First-principles data

Calculations on Hf6In2N in P-3m1 with PBEsol (remark: without LO-TO splitting) yield a top zone-centre optical mode of 493 1/cm. Calculations on CrMn2Co in P4/mmm, #123 with MACE-MPA-0 (machine-learned potential) (remark: without LO-TO splitting) yield a top zone-centre optical mode of 245 1/cm. With EAM (force field), we obtain for Ti2WCu in P4/mmm (remark: doubtful: it relaxed to a cell whose proportions differ from the given one's by over 8%; without LO-TO splitting) a top zone-centre optical mode of 255 1/cm. Calculations on Pd4Ni in I4/mmm, #139 with MEAM (force field) (remark: without LO-TO splitting) yield a top zone-centre optical mode of 227 1/cm. With Stillinger-Weber (force field), we obtain for Cd2ZnS2Te in Cm, #8 (remark: without LO-TO splitting) a top zone-centre optical mode of 423 1/cm. With PET-MAD-S 1.6+D3(BJ) (machine-learned potential), we obtain for SnPtS2Se2 in Cm, #8 (remark: without LO-TO splitting) a top zone-centre optical mode of 307 1/cm. Calculations on Sb5Se5S2 in C2/m with PBEsol (remark: without LO-TO splitting) yield a top zone-centre optical mode of 247 1/cm. Calculations on BaNi3 in R-3m with PBEsol (remark: without LO-TO splitting) yield a top zone-centre optical mode of 265 1/cm. With SevenNet-l3i5 (machine-learned potential), we obtain for La3Ag2Al4 in C2/m (remark: without LO-TO splitting) a top zone-centre optical mode of 289 1/cm. With PET-OMAD-S (machine-learned potential), we obtain for MgZr3 in Pmmn, #59 (remark: without LO-TO splitting) a top zone-centre optical mode of 267 1/cm. Calculations on WRh5 in P-62m, #189 with MACE-MPA-0 (machine-learned potential) (remark: without LO-TO splitting) yield a top zone-centre optical mode of 213 1/cm. With PET-OMat-S (machine-learned potential), we obtain for Hf3Ir2CuAl3 in P-62m (remark: without LO-TO splitting) a top zone-centre optical mode of 296 1/cm. With MACE-MPA-0 (machine-learned potential), we obtain for Co7Ge3 in C2/m, #12 (remark: without LO-TO splitting) a top zone-centre optical mode of 274 1/cm. Calculations on PdAg2F5 in C2/c, #15 with PBEsol (remark: without LO-TO splitting) yield a top zone-centre optical mode of 524 1/cm. With SevenNet-l3i5 (machine-learned potential), we obtain for Y2PdSe in R-3m, #166 (remark: without LO-TO splitting) a top zone-centre optical mode of 150 1/cm. Calculations on Sc6SbSe5 in C2/m, #12 with PET-OMat-S (machine-learned potential) (remark: without LO-TO splitting) yield a top zone-centre optical mode of 251 1/cm. With PBEsol, we obtain for Cs2SnCl2I2 in I4/mmm, #139 (remark: without LO-TO splitting) a top zone-centre optical mode of 112 1/cm. With EAM (force field), we obtain for W4Mo3 in C2/m, #12 (remark: without LO-TO splitting) a top zone-centre optical mode of 261 1/cm. With PET-OMat-S (machine-learned potential), we obtain for CaNiSi3 in I4mm, #107 (remark: without LO-TO splitting) a top zone-centre optical mode of 374 1/cm. With PET-OMat-S (machine-learned potential), we obtain for RhPtGe2 in Pmn21, #31 (remark: without LO-TO splitting) a top zone-centre optical mode of 254 1/cm. With PET-MAD-S 1.6 (machine-learned potential), we obtain for MgLaZn2In in I-4m2 (remark: without LO-TO splitting) a top zone-centre optical mode of 229 1/cm. With PBEsol, we obtain for Ba4In2O in I41/amd, #141 (remark: without LO-TO splitting) a top zone-centre optical mode of 260 1/cm. Calculations on VCo4Al5 in P4/mmm, #123 with SevenNet-0 (machine-learned potential) (remark: without LO-TO splitting) yield a top zone-centre optical mode of 349 1/cm. With MACE-MPA-0 (machine-learned potential), we obtain for WTiSi2 in Pmn21, #31 (remark: doubtful: it relaxed to a cell whose proportions differ from the given one's by over 8%; without LO-TO splitting) a top zone-centre optical mode of 403 1/cm. Calculations on SrAg2Al2 in P4/nmm, #129 with PET-OMat-S (machine-learned potential) (remark: without LO-TO splitting) yield a top zone-centre optical mode of 251 1/cm. With PBEsol, we obtain for BaZn2AlSn in I4mm, #107 (remark: without LO-TO splitting) a top zone-centre optical mode of 256 1/cm. With PBEsol, we obtain for Ba4GeBr4 in C2/m, #12 (remark: without LO-TO splitting) a top zone-centre optical mode of 144 1/cm. Calculations on Au3In5Sb in Imm2, #44 with PET-OMAD-S (machine-learned potential) (remark: without LO-TO splitting) yield a top zone-centre optical mode of 143 1/cm. Calculations on In2GaNSb2 in P3m1, #156 with PBEsol (remark: without LO-TO splitting) yield a top zone-centre optical mode of 495 1/cm. Calculations on Ca3WN3 in P63/m, #176 with PBEsol (remark: without LO-TO splitting) yield a top zone-centre optical mode of 803 1/cm. Calculations on TaV2Co5 in I4/mmm, #139 with PBEsol (remark: without LO-TO splitting) yield a top zone-centre optical mode of 337 1/cm. With PBEsol, we obtain for MgCd2ZnO4 in C2/m, #12 (remark: without LO-TO splitting) a top zone-centre optical mode of 482 1/cm.